Computed values

| formula | case | method | remark | κ<sub>lat</sub> at 300 K with the defect modeled as a pure force-constant perturbation [W m-1 K-1] |
|---|---|---|---|---|
| 4H-silicon carbide | In substituting for C (In<sub>C</sub>), 4H, hexagonal carbon site, -1 charge state, defect density 1e20 cm⁻³, electron-phonon scattering neglected, isotropic average | r²SCAN + T-matrix and Boltzmann transport | this method missed its lab check on dopants that give free carriers; the defect's scattering is probably a little low | 238 |